At the transition-state theory on rev-vdW-DF2//r²SCAN+rVV10 (no better than guessing on published processes) level, the initial uptake of dimethylbis(methylcyclopentadienyl)hafnium with no inhibitor on bare C54-TiSi2(001) substrate against an amorphous SiO2 substrate with 4.1 × 10¹⁴ OH/cm² (gas-phase precursor at a pressure of 10 Pa) (remark: this method missed its lab check on sticking probabilities; first steps on ideal surfaces, not a film's selectivity; one patch of a glass that a learned potential made; the slab has a lower form; this approach missed its lab check on selectivity; uptake on TiSi2(001) may be too high) shows a lg of the uptake rate on TiSi2(001) relative to that on SiO2, at 150 °C of 1.4, a lg of the uptake rate on TiSi2(001) relative to that on SiO2, at 250 °C of 2.3 and a lg of the uptake rate on TiSi2(001) relative to that on SiO2, at 350 °C of 2.6.